Computed values

GaSe (P63/mmc), (0001) surface, β-GaS-type structure, 16.1 Å slab, relaxed in the 1×1 cell, cut between atomic planes 3.31 Å apart, with Se outermost on both sides, for the outermost Se atom
functional: r²SCAN+rVV10
outward displacement from the bulk site: 0.00 Å
lateral displacement from the bulk site: 0.00 Å
Bader charge: -0.73 e
shortest Se-Ga distance: 2.459 Å

Sb (R3̄m), (011̄2) surface plane, A7 structure, 15.8 Å slab, relaxed in the 1×1 cell, cut between atomic planes 2.92 Å apart, for the Sb atom 0.10 Å below the outermost atom
functional: r²SCAN
remark: may depend on the slab's thickness
outward displacement from the bulk site: -0.13 Å
lateral displacement from the bulk site: 0.40 Å
Bader charge: -0.02 e
shortest Sb-Sb distance: 2.876 Å